With DFT-LDA, we obtain for 3R-LaCuO$_2$ (ε = +3% along [11-20], all other strain components zero) a calculated smallest direct gap of 2.302 eV. With MN15, we obtain for Mg$_2$BeP$_2$ (P3m1) a calculated smallest direct gap of 4.282 eV.